DFT results

Calculations on the reaction O-H* + MoO2Br2 → O-MoO2Br* + HBr at a full inhibitor layer of (dimethylamino)trimethylsilane (bound by SiMe3(NMe2) + H* → SiC3H9* + C2H7N; 2.8 per nm²) on amorphous SiO2 with 4.1 OH per nm² (1.45 nm² cell, gas at 10 Pa) with transition-state theory on rev-vdW-DF2//r2SCAN+rVV10 (remark: not checked against measurements; one patch of a glass that a learned potential made; the slab has a lower form; with estimated vibrations) yield a log10 of the net turnover frequency in s⁻¹ at 250 °C, neglecting competing reactions of -11.9, a log10 of the net turnover frequency in s⁻¹ at 400 °C, neglecting competing reactions of -9.5 and a log10 of the net turnover frequency in s⁻¹ at 550 °C, neglecting competing reactions of -8.0.